DFT results

compound; symmetry; case; functional; remark; result
CrV3P4 (chromium vanadium phosphide); Pm; -; PBEsol+DMFT; -; "largest screened d-shell local moment in the paramagnetic phase 0.320 μ_B; maximum equal-time d-shell moment 1.987 μ_B; quasiparticle mass enhancement 1.333"
L10-ordered GaMn; -; +3% [110] uniaxial strain; LDA; not the ground state; "density of states within about 0.4 eV of the Fermi energy 1.487 states/eV per atom; largest local spin magnetic moment μ_spin 1.858 μ_B"